1. Ta (No. 136), B at a vacancy trap site, the lowest of the inequivalent Ta sites, vacancies in equilibrium, under 1 bar each of B2H6 and H2, if no compound forms: r²SCAN+rVV10 on rescaled r²SCAN geometries (remark: not checked against measurements) log10 of the solubility in B atoms per host atom (100 °C) -4.7